Q: What does optB88-vdW//r²SCAN+rVV10 give for (cyclopentadienyl)tris(dimethylamido)hafnium adsorbed on a full inhibitor layer of 1,3-dimethylimidazol-2-ylidene (bound by IMe → C5H7N2* + ½ H2; 3.4 per nm²), less one molecule per cell, on bare W(110) surface (1.48 nm² supercell) (remark: not checked against measurements; its electronic state is in doubt)?
A: The molecular adsorption energy (negative if bound) is -1.17 eV.

Task: estimate the optB88-vdW//r²SCAN+rVV10 result for MoO2Cl2 adsorbed on a full inhibitor layer of trichloro(propyl)silane (bound by Si(nPr)Cl3 + H* → SiC3H7Cl2* + HCl; 2.7 per nm²), less one molecule per cell, on a-Al2O3 (7.2 OH/nm²) (1.11 nm² supercell) (remark: not checked against measurements; one patch of a glass that a learned potential made; the slab has a lower form).
Answer: molecular adsorption energy (negative if bound) -1.11 eV